Computed values

With r2SCAN with half a core hole, we obtain for an O atom (neighbours Ga at 1.80 Å (which has 4 O), Ga at 1.85 Å (5 O), Ga at 1.88 Å (5 O)) in amorphous Ga-Zn oxide (Ga:Zn = 5:1) (defect-free, quenched sample 4, 1 eV broadening, energy scale calibrated to ZnO's measured peak) (remark: such values missed their lab check; a learned potential made the glass) an onset energy of the oxygen K-edge NEXAFS spectrum at the 0.25 Mb level of 532.96 eV, an O K-edge XAS centroid (528–548 eV) of 540.03 eV, an energy of the 1st of 4 peaks in the oxygen K-edge X-ray absorption spectrum of 534.8 eV, an E_peak (O K-edge XAS, 2nd of 4 peaks) of 538.3 eV, an energy of the 3rd of 4 absorption maxima at the oxygen K edge of 540.6 eV and a photon energy of the 4th of 4 absorption maxima at the oxygen K edge of 545.5 eV.
Calculations on an O atom (neighbours Ga at 1.82 Å (which has 4 O), Ga at 1.87 Å (5 O), Ga at 1.92 Å (4 O)) in amorphous Ga-Zn oxide (Ga:Zn = 2:1) (defect-free, quenched sample 3, 1 eV broadening, energy scale calibrated to ZnO's measured peak) with r2SCAN with half a core hole (remark: such values missed their lab check; a learned potential made the glass) yield an onset energy of the oxygen K-edge NEXAFS spectrum at the 0.25 Mb level of 533.20 eV, an O K-edge XAS centroid (528–548 eV) of 539.66 eV, an energy of the 1st of 2 peaks in the oxygen K-edge X-ray absorption spectrum of 534.8 eV and an E_peak (O K-edge XAS, 2nd of 2 peaks) of 539.0 eV.
Calculations on an O atom (neighbours Zn at 1.91 Å (which has 4 O), Zn at 1.92 Å (4 O), Zn at 2.06 Å (4 O), Zn at 2.08 Å (5 O)) in a-GaZnO (Ga:Zn = 1:5) (non-defective cell, melt-quench realization 5, spectrum broadened by 1 eV, photon energies calibrated using the experimental ZnO peak) with LAK with a full core hole on r2SCAN geometries (remark: such values missed their lab check; a learned potential made the glass) yield an onset energy of the oxygen K-edge NEXAFS spectrum at the 0.25 Mb level of 531.76 eV, an O K-edge XAS centroid (528–548 eV) of 538.51 eV, an energy of the 1st of 2 peaks in the oxygen K-edge X-ray absorption spectrum of 536.9 eV and an E_peak (O K-edge XAS, 2nd of 2 peaks) of 539.2 eV.
Calculations on an O atom (neighbours Zn at 1.98 Å (which has 4 O), In at 2.06 Å (5 O), In at 2.10 Å (5 O); 2.53 Å from the defect) at an O vacancy (charge 0; the missing O was bonded to 2 In and 2 Zn; nearest metals In at 2.0 Å, Zn at 2.0 Å, Zn at 2.1 Å, In at 2.4 Å and Zn at 3.4 Å) in a-InZnO (In:Zn = 1:2) (convolved with a 1 eV broadening function, energies calibrated on the observed peak of ZnO) with LAK with a full core hole on r2SCAN geometries (remark: such values missed their lab check; a learned potential made the glass; it may ionize in a larger cell) yield an onset energy of the oxygen K-edge NEXAFS spectrum at the 0.25 Mb level of 530.84 eV, an O K-edge XAS centroid (528–548 eV) of 538.12 eV, an energy of the 1st of 3 peaks in the oxygen K-edge X-ray absorption spectrum of 532.7 eV, an E_peak (O K-edge XAS, 2nd of 3 peaks) of 537.1 eV and an energy of the 3rd of 3 absorption maxima at the oxygen K edge of 542.4 eV.
With r2SCAN with a full core hole, we obtain for an O atom (of a hydroxyl; neighbours Zn at 1.90 Å (which has 4 O), Zn at 1.95 Å (4 O), Zn at 2.03 Å (5 O); H at 1.032 Å; 1.03 Å from the defect) at interstitial H (charge +1; as a hydroxyl; nearest metals Zn at 2.3 Å, Zn at 2.4 Å, Zn at 2.5 Å, Ga at 2.6 Å and In at 2.9 Å) in amorphous InGaZnO4 (cooled at 3 K/ps) (1 eV broadening, energy scale calibrated to ZnO's measured peak) (remark: such values missed their lab check; a learned potential made the glass; includes a lasting rearrangement of the glass) an onset energy of the oxygen K-edge NEXAFS spectrum at the 0.25 Mb level of 533.58 eV, an O K-edge XAS centroid (528–548 eV) of 540.03 eV, an energy of the 1st of 4 peaks in the oxygen K-edge X-ray absorption spectrum of 538.0 eV, an E_peak (O K-edge XAS, 2nd of 4 peaks) of 540.2 eV, an energy of the 3rd of 4 absorption maxima at the oxygen K edge of 541.5 eV and a photon energy of the 4th of 4 absorption maxima at the oxygen K edge of 545.7 eV.
Calculations on an O atom (neighbours Ga at 1.81 Å (which has 4 O), Zn at 2.01 Å (3 O), In at 2.43 Å (6 O), In at 2.51 Å (6 O); 3.15 Å from the defect) at an O vacancy (charge 0; the missing O was bonded to 3 In and 1 Zn; nearest metals In at 1.7 Å, Zn at 1.8 Å, In at 2.1 Å, In at 2.6 Å and Zn at 3.5 Å) in amorphous multicomponent oxide with In, Ga and Zn cations in a mole ratio of 2:1:2 (convolved with a 1 eV broadening function, energies calibrated on the observed peak of ZnO) with LAK with a full core hole on r2SCAN geometries (remark: such values missed their lab check; a learned potential made the glass) yield an onset energy of the oxygen K-edge NEXAFS spectrum at the 0.25 Mb level of 531.78 eV, an O K-edge XAS centroid (528–548 eV) of 538.20 eV, an energy of the 1st of 2 peaks in the oxygen K-edge X-ray absorption spectrum of 533.4 eV and an E_peak (O K-edge XAS, 2nd of 2 peaks) of 539.0 eV.
Calculations on an O atom (neighbours Zn at 1.89 Å (which has 4 O), In at 2.12 Å (5 O), Zn at 2.13 Å (5 O), In at 2.32 Å (6 O)) in amorphous In-Zn oxide (In:Zn = 2:1) (defect-free, quenched sample 7, 1 eV broadening, energy scale calibrated to ZnO's measured peak) with LAK with a full core hole on r2SCAN geometries (remark: such values missed their lab check; a learned potential made the glass) yield an onset energy of the oxygen K-edge NEXAFS spectrum at the 0.25 Mb level of 531.63 eV, an O K-edge XAS centroid (528–548 eV) of 538.15 eV, an energy of the 1st of 3 peaks in the oxygen K-edge X-ray absorption spectrum of 533.6 eV, an E_peak (O K-edge XAS, 2nd of 3 peaks) of 536.3 eV and an energy of the 3rd of 3 absorption maxima at the oxygen K edge of 546.1 eV.
With r2SCAN with half a core hole, we obtain for an O atom (neighbours Ga at 1.85 Å (which has 4 O), Zn at 2.11 Å (5 O), In at 2.13 Å (6 O), In at 2.24 Å (6 O)) in amorphous multicomponent oxide with In, Ga and Zn cations in a mole ratio of 2:3:1 (non-defective cell, melt-quench realization 3, spectrum broadened by 1 eV, photon energies calibrated using the experimental ZnO peak) (remark: such values missed their lab check; a learned potential made the glass) an onset energy of the oxygen K-edge NEXAFS spectrum at the 0.25 Mb level of 532.38 eV, an O K-edge XAS centroid (528–548 eV) of 539.04 eV, an energy of the 1st of 3 peaks in the oxygen K-edge X-ray absorption spectrum of 535.1 eV, an E_peak (O K-edge XAS, 2nd of 3 peaks) of 540.2 eV and an energy of the 3rd of 3 absorption maxima at the oxygen K edge of 545.3 eV.
With r2SCAN with half a core hole, we obtain for an O atom (neighbours Ga at 1.84 Å (which has 4 O), Zn at 1.89 Å (5 O), In at 2.00 Å (5 O)) in amorphous multicomponent oxide with In, Ga and Zn cations in a mole ratio of 3:2:1 (non-defective cell, melt-quench realization 1, spectrum broadened by 1 eV, photon energies calibrated using the experimental ZnO peak) (remark: such values missed their lab check; a learned potential made the glass) an onset energy of the oxygen K-edge NEXAFS spectrum at the 0.25 Mb level of 532.25 eV, an O K-edge XAS centroid (528–548 eV) of 539.10 eV, an energy of the 1st of 3 peaks in the oxygen K-edge X-ray absorption spectrum of 537.9 eV, an E_peak (O K-edge XAS, 2nd of 3 peaks) of 542.0 eV and an energy of the 3rd of 3 absorption maxima at the oxygen K edge of 544.0 eV.
Calculations on an O atom (neighbours Ga at 1.89 Å (which has 4 O), Ga at 1.92 Å (4 O), In at 2.25 Å (5 O), In at 2.53 Å (5 O); 2.51 Å from the defect) at an O vacancy (charge +2; the missing O was bonded to 1 In and 3 Ga; nearest metals In at 2.0 Å, Ga at 2.2 Å, Ga at 2.4 Å, Ga at 2.8 Å and Ga at 3.3 Å) in a-InGaO (In:Ga = 1:5) (convolved with a 1 eV broadening function, energies calibrated on the observed peak of ZnO) with r2SCAN with half a core hole (remark: such values missed their lab check; a learned potential made the glass; includes a lasting rearrangement of the glass) yield an onset energy of the oxygen K-edge NEXAFS spectrum at the 0.25 Mb level of 532.22 eV, an O K-edge XAS centroid (528–548 eV) of 538.73 eV, an energy of the 1st of 4 peaks in the oxygen K-edge X-ray absorption spectrum of 533.9 eV, an E_peak (O K-edge XAS, 2nd of 4 peaks) of 537.1 eV, an energy of the 3rd of 4 absorption maxima at the oxygen K edge of 539.9 eV and a photon energy of the 4th of 4 absorption maxima at the oxygen K edge of 542.4 eV.
With r2SCAN with half a core hole, we obtain for an O atom (neighbours Ga at 1.86 Å (which has 5 O), In at 2.01 Å (5 O), In at 2.21 Å (5 O)) in a-InGaO (In:Ga = 1:2) (non-defective cell, melt-quench realization 2, spectrum broadened by 1 eV, photon energies calibrated using the experimental ZnO peak) (remark: such values missed their lab check; a learned potential made the glass) an onset energy of the oxygen K-edge NEXAFS spectrum at the 0.25 Mb level of 531.37 eV, an O K-edge XAS centroid (528–548 eV) of 538.60 eV, an energy of the 1st of 4 peaks in the oxygen K-edge X-ray absorption spectrum of 532.4 eV, an E_peak (O K-edge XAS, 2nd of 4 peaks) of 535.2 eV, an energy of the 3rd of 4 absorption maxima at the oxygen K edge of 538.0 eV and a photon energy of the 4th of 4 absorption maxima at the oxygen K edge of 540.7 eV.
With r2SCAN with a full core hole, we obtain for an O atom (neighbours Zn at 1.83 Å (which has 3 O), Zn at 1.96 Å (4 O), Zn at 2.02 Å (4 O), In at 2.40 Å (6 O); 2.82 Å from the defect) at an O vacancy (charge +2; the missing O was bonded to 1 Ga and 3 Zn; nearest metals Zn at 2.2 Å, Ga at 2.2 Å, Zn at 2.2 Å, Zn at 2.6 Å and Ga at 3.2 Å) in amorphous multicomponent oxide with In, Ga and Zn cations in a mole ratio of 2:1:3 (convolved with a 1 eV broadening function, energies calibrated on the observed peak of ZnO) (remark: such values missed their lab check; a learned potential made the glass; includes a lasting rearrangement of the glass) an onset energy of the oxygen K-edge NEXAFS spectrum at the 0.25 Mb level of 531.70 eV, an O K-edge XAS centroid (528–548 eV) of 538.55 eV, an energy of the 1st of 5 peaks in the oxygen K-edge X-ray absorption spectrum of 533.1 eV, an E_peak (O K-edge XAS, 2nd of 5 peaks) of 535.6 eV, an energy of the 3rd of 5 absorption maxima at the oxygen K edge of 541.2 eV and a photon energy of the 4th of 5 absorption maxima at the oxygen K edge of 543.7 eV.
With r2SCAN with half a core hole, we obtain for an O atom (neighbours Ga at 1.94 Å (which has 4 O), Zn at 2.01 Å (4 O), Zn at 2.04 Å (4 O), Ga at 2.14 Å (4 O); 2.61 Å from the defect) at an O vacancy (charge 0; the missing O was bonded to 3 Ga; nearest metals Ga at 1.6 Å, Ga at 1.7 Å, Ga at 2.4 Å, Zn at 3.0 Å and Zn at 3.4 Å) in a-GaZnO (Ga:Zn = 1:1) (convolved with a 1 eV broadening function, energies calibrated on the observed peak of ZnO) (remark: such values missed their lab check; a learned potential made the glass) an onset energy of the oxygen K-edge NEXAFS spectrum at the 0.25 Mb level of 532.23 eV, an O K-edge XAS centroid (528–548 eV) of 538.91 eV, an energy of the 1st of 2 peaks in the oxygen K-edge X-ray absorption spectrum of 534.2 eV and an E_peak (O K-edge XAS, 2nd of 2 peaks) of 543.2 eV.
With LAK with a full core hole on r2SCAN geometries, we obtain for an O atom (neighbours Ga at 1.93 Å (which has 5 O), Ga at 1.99 Å (5 O), Ga at 2.03 Å (4 O), In at 2.28 Å (5 O); 2.35 Å from the defect) at an O vacancy (charge 0; the missing O was bonded to 1 In and 2 Ga; nearest metals Ga at 1.6 Å, Ga at 1.8 Å, In at 2.5 Å, Ga at 3.0 Å and Zn at 3.2 Å) in amorphous multicomponent oxide with In, Ga and Zn cations in a mole ratio of 1:3:2 (convolved with a 1 eV broadening function, energies calibrated on the observed peak of ZnO) (remark: such values missed their lab check; a learned potential made the glass) an onset energy of the oxygen K-edge NEXAFS spectrum at the 0.25 Mb level of 532.11 eV, an O K-edge XAS centroid (528–548 eV) of 539.09 eV, an energy of the 1st of 2 peaks in the oxygen K-edge X-ray absorption spectrum of 534.2 eV and an E_peak (O K-edge XAS, 2nd of 2 peaks) of 543.4 eV.
Calculations on an O atom (neighbours Ga at 1.88 Å (which has 5 O), Ga at 1.89 Å (4 O), Ga at 1.95 Å (4 O); 2.91 Å from the defect) at an O vacancy (charge 0; the missing O was bonded to 3 Ga; nearest metals Ga at 2.1 Å, Ga at 2.1 Å, Ga at 2.3 Å, Ga at 3.0 Å and Ga at 3.2 Å) in Ga2O3 with an amorphous structure (convolved with a 1 eV broadening function, energies calibrated on the observed peak of ZnO) with LAK with a full core hole on r2SCAN geometries (remark: such values missed their lab check; a learned potential made the glass) yield an onset energy of the oxygen K-edge NEXAFS spectrum at the 0.25 Mb level of 533.27 eV, an O K-edge XAS centroid (528–548 eV) of 538.49 eV, an energy of the 1st of 2 peaks in the oxygen K-edge X-ray absorption spectrum of 535.7 eV and an E_peak (O K-edge XAS, 2nd of 2 peaks) of 543.0 eV.
With r2SCAN with a full core hole, we obtain for an O atom (neighbours Ga at 1.87 Å (which has 5 O), Zn at 1.97 Å (4 O), In at 2.11 Å (6 O); 3.07 Å from the defect) at an O vacancy (charge 0; the missing O was bonded to 1 In, 1 Ga and 1 Zn; nearest metals In at 1.4 Å, Zn at 1.9 Å, Zn at 2.7 Å, Ga at 3.1 Å and In at 3.4 Å) in amorphous multicomponent oxide with In, Ga and Zn cations in a mole ratio of 4:2:3 (convolved with a 1 eV broadening function, energies calibrated on the observed peak of ZnO) (remark: such values missed their lab check; a learned potential made the glass) an onset energy of the oxygen K-edge NEXAFS spectrum at the 0.25 Mb level of 531.62 eV, an O K-edge XAS centroid (528–548 eV) of 538.97 eV, an energy of the 1st of 3 peaks in the oxygen K-edge X-ray absorption spectrum of 533.6 eV, an E_peak (O K-edge XAS, 2nd of 3 peaks) of 540.9 eV and an energy of the 3rd of 3 absorption maxima at the oxygen K edge of 543.0 eV.
With r2SCAN with a full core hole, we obtain for an O atom (neighbours Ga at 1.89 Å (which has 5 O), Zn at 2.05 Å (4 O), Zn at 2.15 Å (4 O), In at 2.16 Å (5 O)) in amorphous multicomponent oxide with In, Ga and Zn cations in a mole ratio of 1:1:2 (non-defective cell, melt-quench realization 5, spectrum broadened by 1 eV, photon energies calibrated using the experimental ZnO peak) (remark: such values missed their lab check; a learned potential made the glass) an onset energy of the oxygen K-edge NEXAFS spectrum at the 0.25 Mb level of 532.32 eV, an O K-edge XAS centroid (528–548 eV) of 538.20 eV, an energy of the 1st of 2 peaks in the oxygen K-edge X-ray absorption spectrum of 534.0 eV and an E_peak (O K-edge XAS, 2nd of 2 peaks) of 539.3 eV.
Calculations on an O atom (neighbours Ga at 1.93 Å (which has 4 O), In at 2.11 Å (5 O), In at 2.28 Å (6 O), In at 2.44 Å (6 O)) in a-InGaO (In:Ga = 2:1) (non-defective cell, melt-quench realization 6, spectrum broadened by 1 eV, photon energies calibrated using the experimental ZnO peak) with LAK with a full core hole on r2SCAN geometries (remark: such values missed their lab check; a learned potential made the glass) yield an onset energy of the oxygen K-edge NEXAFS spectrum at the 0.25 Mb level of 531.96 eV, an O K-edge XAS centroid (528–548 eV) of 538.36 eV, an energy of the 1st of 2 peaks in the oxygen K-edge X-ray absorption spectrum of 533.5 eV and an E_peak (O K-edge XAS, 2nd of 2 peaks) of 539.3 eV.
With LAK with a full core hole on r2SCAN geometries, we obtain for an O atom (neighbours In at 2.04 Å (which has 5 O), In at 2.11 Å (5 O), In at 2.14 Å (5 O); 2.62 Å from the defect) at an O vacancy (charge +2; the missing O was bonded to 4 In; nearest metals In at 2.1 Å, In at 2.4 Å, In at 2.4 Å, In at 2.7 Å and In at 3.6 Å) in amorphous multicomponent oxide with In, Ga and Zn cations in a mole ratio of 10:1:1 (convolved with a 1 eV broadening function, energies calibrated on the observed peak of ZnO) (remark: such values missed their lab check; a learned potential made the glass) an onset energy of the oxygen K-edge NEXAFS spectrum at the 0.25 Mb level of 531.01 eV, an O K-edge XAS centroid (528–548 eV) of 538.25 eV, an energy of the 1st of 4 peaks in the oxygen K-edge X-ray absorption spectrum of 533.9 eV, an E_peak (O K-edge XAS, 2nd of 4 peaks) of 536.3 eV, an energy of the 3rd of 4 absorption maxima at the oxygen K edge of 539.3 eV and a photon energy of the 4th of 4 absorption maxima at the oxygen K edge of 543.1 eV.
Calculations on an O atom (neighbours In at 2.02 Å (which has 5 O), In at 2.05 Å (5 O), Zn at 2.09 Å (5 O), Zn at 2.33 Å (5 O); 2.54 Å from the defect) at an O vacancy (charge +2; the missing O was bonded to 3 In and 1 Zn; nearest metals Zn at 1.8 Å, In at 2.5 Å, In at 2.7 Å, In at 2.7 Å and Zn at 3.0 Å) in a-InZnO (In:Zn = 1:1) (convolved with a 1 eV broadening function, energies calibrated on the observed peak of ZnO) with LAK with a full core hole on r2SCAN geometries (remark: such values missed their lab check; a learned potential made the glass; includes a lasting rearrangement of the glass) yield an onset energy of the oxygen K-edge NEXAFS spectrum at the 0.25 Mb level of 531.29 eV, an O K-edge XAS centroid (528–548 eV) of 538.54 eV, an energy of the 1st of 4 peaks in the oxygen K-edge X-ray absorption spectrum of 532.9 eV, an E_peak (O K-edge XAS, 2nd of 4 peaks) of 536.4 eV, an energy of the 3rd of 4 absorption maxima at the oxygen K edge of 540.6 eV and a photon energy of the 4th of 4 absorption maxima at the oxygen K edge of 546.1 eV.
Calculations on an O atom (neighbours Ga at 1.97 Å (which has 5 O), Zn at 1.97 Å (4 O), Zn at 1.99 Å (4 O), Zn at 2.08 Å (5 O)) in amorphous Ga-Zn oxide (Ga:Zn = 1:2) (defect-free, quenched sample 3, 1 eV broadening, energy scale calibrated to ZnO's measured peak) with r2SCAN with half a core hole (remark: such values missed their lab check; a learned potential made the glass) yield an onset energy of the oxygen K-edge NEXAFS spectrum at the 0.25 Mb level of 532.26 eV, an O K-edge XAS centroid (528–548 eV) of 538.92 eV, an energy of the 1st of 4 peaks in the oxygen K-edge X-ray absorption spectrum of 535.2 eV, an E_peak (O K-edge XAS, 2nd of 4 peaks) of 537.1 eV, an energy of the 3rd of 4 absorption maxima at the oxygen K edge of 541.8 eV and a photon energy of the 4th of 4 absorption maxima at the oxygen K edge of 544.1 eV.
Calculations on an O atom (neighbours Zn at 2.10 Å (which has 4 O), In at 2.10 Å (5 O), In at 2.18 Å (5 O), In at 2.24 Å (6 O)) in amorphous multicomponent oxide with In, Ga and Zn cations in a mole ratio of 3:1:1 (non-defective cell, melt-quench realization 5, spectrum broadened by 1 eV, photon energies calibrated using the experimental ZnO peak) with r2SCAN with half a core hole (remark: such values missed their lab check; a learned potential made the glass) yield an onset energy of the oxygen K-edge NEXAFS spectrum at the 0.25 Mb level of 531.06 eV, an O K-edge XAS centroid (528–548 eV) of 538.72 eV, an energy of the 1st of 4 peaks in the oxygen K-edge X-ray absorption spectrum of 533.5 eV, an E_peak (O K-edge XAS, 2nd of 4 peaks) of 537.7 eV, an energy of the 3rd of 4 absorption maxima at the oxygen K edge of 540.6 eV and a photon energy of the 4th of 4 absorption maxima at the oxygen K edge of 545.2 eV.
With LAK with a full core hole on r2SCAN geometries, we obtain for an O atom (of a hydroxyl; neighbours Zn at 2.00 Å (which has 5 O), In at 2.18 Å (6 O), In at 2.25 Å (6 O); H at 1.007 Å; 1.01 Å from the defect) at interstitial H (charge +1; as a hydroxyl; nearest metals Ga at 2.4 Å, In at 2.5 Å, Zn at 2.6 Å, In at 2.6 Å and Zn at 3.0 Å) in amorphous multicomponent oxide with In, Ga and Zn cations in a mole ratio of 2:1:1 (convolved with a 1 eV broadening function, energies calibrated on the observed peak of ZnO) (remark: such values missed their lab check; a learned potential made the glass) an onset energy of the oxygen K-edge NEXAFS spectrum at the 0.25 Mb level of 533.61 eV, an O K-edge XAS centroid (528–548 eV) of 539.60 eV and an energy of the sole O K-edge XANES peak of 539.2 eV.
Calculations on an O atom (neighbours Zn at 2.00 Å (which has 4 O), In at 2.14 Å (5 O), In at 2.15 Å (5 O), In at 2.36 Å (6 O)) in amorphous In-Ga-Zn oxide (In:Ga:Zn = 4:1:1) (defect-free, quenched sample 6, 1 eV broadening, energy scale calibrated to ZnO's measured peak) with r2SCAN with half a core hole (remark: such values missed their lab check; a learned potential made the glass) yield an onset energy of the oxygen K-edge NEXAFS spectrum at the 0.25 Mb level of 531.69 eV, an O K-edge XAS centroid (528–548 eV) of 538.10 eV, an energy of the 1st of 2 peaks in the oxygen K-edge X-ray absorption spectrum of 534.4 eV and an E_peak (O K-edge XAS, 2nd of 2 peaks) of 538.7 eV.